formula; symmetry; case; theory; remark; result; experiment
KLu2NbO6; C2/m; -; HSE06; -; theoretical bandgap energy 5.2 eV; -
LiTe2Y; I4_1/amd; -; HSE06; -; frequency of the lowest Γ-point optical mode (negative values denote imaginary frequencies) 49.83 cm⁻¹; -
Cu2Au2Ag; C2/c; +1.5% biaxial strain in the (001) plane, other dimensions held; r2SCAN; -; "mean NN distance 2.706 Å; minimum first-shell distance around Ag 2.734 Å; d_max from Ag to its first coordination shell 2.904 Å"; -
GdGe2PtZn; I-4m2; in the MgGdPtGe2 lattice; PBEsol; -; frequency of the lowest Γ-point optical mode (negative values denote imaginary frequencies) 35.47 cm⁻¹; -
Ba2BrLuO3; P4/nmm; -; r2SCAN; -; CBM effective mass 0.67 m_e; -
CaGeO8P2; C2/m; -; B1WC; -; theoretical E_g (direct) 6.094 eV; -
NbZnPt2; P4/mmm; -; LDA (VWN); doubtful: it includes the strain energy of another functional's geometry; excess enthalpy over a mechanical mixture of P4/mmm NbPt and P4/mmm ZnPt 267.7 meV/atom; -
AsLi2O4Tl; I-42m; -; PBEsol; -; static dielectric constant ε_0 13; -
beta-cristobalite aluminum phosphate; -; -; BLYP; without LO-TO splitting; highest phonon wavenumber at q = 0 (without LO–TO splitting) 1135 cm⁻¹; -
Ba5Bi2OTe; P4/mmm; -; MACE-MPA-0 (machine-learned potential); -; "G_H 16.53 GPa; isotropic Young's modulus in the Voigt–Reuss–Hill (VRH) scheme 41.85 GPa; C11 56.11 GPa; C12 18.84 GPa; C13 15.52 GPa; C33 55.85 GPa"; -
lead tetrachloride; C2/c; -; N12; -; theoretical E_g (direct) 1.773 eV; -
L12 NbRu3; -; -1% strain applied along the [001] axis; PBEsol; -; "density of states within about 0.2 eV of the Fermi energy 1.065 states/eV per atom; mean Fermi velocity ⟨v_F⟩ 4.971 10⁵ m/s; elastic strain energy 1.299 meV/atom; σ (uniaxial, tension positive) -2.716 GPa"; -
GaBAsSb; Cc; -; r2SCAN-L; -; V/N 20 Å3/atom; -
aluminum niobate; P2/c; -; PBEsol; -; static dielectric constant ε_0 23; AlNbO4 (C2/m): static permittivity 12 (ceramic, microwave frequency)
AlCdOSb; Cm; -; HSE06; -; theoretical bandgap energy 0.0 eV; -
AgRh2Ru; P4/mmm; -; r2SCAN; -; "basal-plane ρλ 5.370 10⁻¹⁶ Ω m²; product of resistivity and electron mean free path along the c direction 9.448 10⁻¹⁶ Ω m²"; -
LiLuPdSn; F-43m; -; r2SCAN; -; theoretical bandgap energy 0.4 eV; -
InSSe; P2_1/c; -; PET-OMat-S (machine-learned potential); -; V/N 27 Å3/atom; -
AlIr2Mg2; Immm; -; r2SCAN; -; V/N 17 Å3/atom; -
Pt3Rb2Te4; Fmmm; -; PET-MAD-S 1.6 (machine-learned potential); -; E_f -0.7 eV per atom; -
Nb4Ta3; I4/mmm; -; r2SCAN; -; density of states within about 0.2 eV of the Fermi energy 1.423 states/eV per atom; -
Rb3AuBr2; I4/mmm; on the lattice of Rb3AuI2; DD-r2SCANH; -; theoretical bandgap energy 5.0 eV; -
Ge3Si5Sn2; R3m; P = 4 GPa; r2SCAN+rVV10+SOC; -; density of states within about 0.2 eV of the Fermi energy 0.068 states/eV per atom; -
In2Ga2AlAs5; I-4m2; -; r2SCAN; without LO-TO splitting; highest phonon wavenumber at q = 0 (without LO–TO splitting) 367 cm⁻¹; -